1. Ag1 Cu1 Pt2 (space group P4mm, No. 99): PET-OMAD-S (machine-learned potential) formation enthalpy -0.02 eV/atom